Computed values

| Formula | Theory | Remark | Energy barrier for copper-vacancy migration parallel to [1-10] [eV] | Energy barrier for copper-vacancy migration parallel to [33-2] [eV] | Energy barrier for migration of copper self-interstitials parallel to [1-10] [eV] | Energy barrier for migration of copper self-interstitials parallel to [33-2] [eV] |
|---|---|---|---|---|---|---|
| Cu self-diffusion along the Σ11 (113)[1-10] symmetric tilt grain boundary in fcc Cu | RPBE | the same calculation in r2SCAN missed its lab check | 0.23 | 0.63 | 0.48 | 0.48 |